Simulation summary

Compound; Space group; Theory; Remark; Result
BaRa2Al3Si3H3; No. 146; SCAN; -; "hole conductivity effective mass (directional harmonic mean) 1.211 m_0; median optical excitation energy 3.101 eV"
H4MnS2Cl2; No. 12; r2SCAN+D3(BJ); doubtful; hole conductivity effective mass (directional harmonic mean) 1.824 m_0